PET-MAD-S 1.6 (machine-learned potential) gives PbSi3Ge4 (R3m) (-2.25% biaxial strain in the (0001) plane) a lowest optical phonon frequency at Γ (imaginary shown as negative) of 32.94 cm^-1.